First-principles data

TPSS gives HfMoCN [P3m1] a density of states within about 0.2 eV of the Fermi level of 0.355 states/eV per atom and a mean Fermi velocity of 3.932 10⁵ m/s.